When AgCuBi2O4 in P-6m2 is calculated with r2SCAN, the cell volume per atom is 18 Å3/atom.
When Ti2Ag5 in R-3m (at 12 GPa) is calculated with r2SCAN, the density of states within about 0.2 eV of the Fermi energy is 0.520 states/eV per atom.